Calculated properties

gas-phase reaction SiH2(NCMe) → SiH2 + MeCN, NCMe: acetonitrile; a collision-limit estimate on ωB97M-V//PBE0-D3(BJ) (remark: not checked against measurements); log10 of the upper limit to the high-pressure-limit rate constant (s⁻¹) at 200 °C: 7.6; log10 of the upper limit to the high-pressure-limit rate constant (s⁻¹) at 300 °C: 9.2; log10 of the upper limit to the high-pressure-limit rate constant (s⁻¹) at 400 °C: 10.3
wurtzite AlN alloyed with Sc at 27.1% of the cation sites, fully relaxed, single Al₃₅Sc₁₃N₄₈ SQS, single domain; r2SCAN meta-GGA; stiffness tensor element c11: 326 GPa; stiffness tensor element c12: 145 GPa; stiffness tensor element c13: 128 GPa; stiffness tensor element c33: 244 GPa; stiffness tensor element c44: 104 GPa